Calculated properties

When Si displaced from its lattice site in Si strained by +2% is calculated with GGA-PBEsol, the relaxation volume Ω_rel of the pair is -13.5 Å3.

When the Cd PKA in GaSb (ε = −2.5%) is calculated with GGA-PBEsol, the relaxation volume Ω_rel of the pair is -19.4 Å3.

We ran GGA-PBEsol on Hg knocked out of InAs at −2% strain and found that its relaxation volume Ω_rel of the pair is -19.4 Å3.